DFT results

Formula	System	Theory	Remark	Segregation energy from its most stable site in bulk Ir, mean per solute atom (negative if bound) [eV]
C at the asymmetric grain boundary (Σ75, 52.2°, (3 -4 0)/(2 -11 10)) in face-centered cubic Ir	energetically lowest configuration sampled, 5.41 solute atoms per square nanometre	RPBE	not checked against measurements; the solute changed the boundary's structure	-1.58